Computed values

| formula | symmetry | case | method | result | expt. |
|---|---|---|---|---|---|
| ZrFe₄Al₈ | I4/mmm | - | r²SCAN | atomic volume 14.0 A^3/atom | - |
| LiBaLaTeO₆(202̄5) | R3 | - | r2SCAN+rVV10 | surface energy 1.12 J/m2 | - |
| SrNi₂O₄ | P1̄ | - | r2SCAN+U | computed lowest direct bandgap 0.81 eV | - |
| gallium bismuthide | Pnnm | - | r2SCAN+rVV10 | net spin moment 0.00 μB/atom | - |
| Ni₂SiS₄ | Fd3̄m | - | HSE | computed E_g 1.92 eV | - |
| Ti₂AuZnSb₃ | C2 | - | r2SCAN+rVV10 | formation energy per atom -0.37 eV per atom | - |
| KFeCrV₂O₈(OH) | P2₁/m | - | r²SCAN | formation energy per atom -2.21 eV per atom | - |
| Al₂Sn₂O₅ | P1̄ | - | r2SCAN+rVV10 | formation energy per atom -2.44 eV per atom | - |
| CoZnPF | P2₁/m | - | the learned potential PET-OMATPES, at its own relaxed structure and not DFT's | MLIP-relaxed volume 12.50 A^3/atom; E_f (MLIP energies, MLIP-relaxed geometries) -1.165 eV per atom; MLIP energy above competing phases (MLIP-relaxed structures) 72 meV/atom | - |
| Ba₅Bi₃ | P6₃/mcm | - | r2SCAN+rVV10 | bulk modulus B_0 27 GPa | - |
| cobalt diphosphide | P2₁2₁2 | - | r²SCAN | formation energy per atom -0.50 eV per atom | - |
| titanium(III) oxide | Pbcn | u: 5.7, double counting: following, bands: r2scan, kelvin: 600 | r2SCAN+DMFT at 600 K with U = 5.7 eV, paramagnetic | E_g (DMFT, paramagnetic) 0.0 eV; largest long-lived local moment of the paramagnet along a single axis from dynamical mean-field theory 0.72 μ_B; largest DMFT instantaneous local moment m_inst along the spin quantisation axis 1.31 μ_B | Ti2O3 (α, R-3c): band gap 0.1 eV (approximate value) |
| CuNbO₄ | C2/m | - | r²SCAN | crystallographic density D_x 4.96 g/cc; decomposition energy (negative if stable) 58 meV/atom; cohesive energy 5.50 eV per atom | - |
| GaGeF7 | P21/c | - | r2SCAN+rVV10 | formation energy per atom -2.73 eV per atom | - |
| Cr4VWS12 | Amm2 | - | r²SCAN | largest atomic magnetic moment 1.99 μ_B; μ_0M 0.03 T; unsigned degree of spin polarisation at E_F 56 %; energy gain of the FM state over the most stable alternative spin configuration -163 meV per magnetic atom | - |
| RuRhInSb₄ | P1̄ | - | r2SCAN+rVV10 | crystallographic density D_x 8.18 g/cc; decomposition energy (negative if stable) 60 meV/atom; cohesive energy 4.07 eV per atom | - |
| nickel pyrovanadate | C2/c | - | HSE | largest atomic magnetic moment 1.69 μ_B; μ_0M 0.00 T; energy gain of the FM state over the most stable alternative spin configuration -4 meV per magnetic atom | - |
| SnNbO3F | Pna21 | - | G0W0 with the Bethe-Salpeter equation (from r2SCAN) | lowest direct exciton energy (G0W0+BSE) 3.69 eV; computed exciton binding energy included in the optical gap 0.58 eV | - |
| Cu₂GaAlS₄ | I4̄2m | - | HSE | computed E_g 2.17 eV | - |
| Ti₅Mn₄Al | P4/mmm | double counting: fixed, bands: r2scan, kelvin: 600 | r2SCAN+DMFT at 600 K with a fixed double counting, paramagnetic | E_g (DMFT, paramagnetic) 0.0 eV; DMFT quasiparticle mass enhancement m*/m_b 1.29; largest long-lived local moment of the paramagnet along a single axis from dynamical mean-field theory 0.37 μ_B; largest DMFT instantaneous local moment m_inst along the spin quantisation axis 1.85 μ_B | - |
| InAlO | Pm | - | r²SCAN | crystallographic density D_x 5.43 g/cc; decomposition energy (negative if stable) 70 meV/atom; cohesive energy 4.71 eV per atom; density of states at the Fermi level 0.20 per eV per atom | - |
| Zr4TaWTc4C5 | P4mm | - | r²SCAN | atomic volume 13.4 A^3/atom | - |
| Pt2GaAlTe5 | P-3m1 | no spin | r2SCAN+rVV10 | crystallographic density D_x 8.18 g/cc; cohesive energy 3.77 eV per atom; density of states at the Fermi level 0.375 per eV per atom | - |
| AgCu₂PO₄ | P1̄ | - | r2SCAN+rVV10 | net spin moment 0.00 μB/atom | - |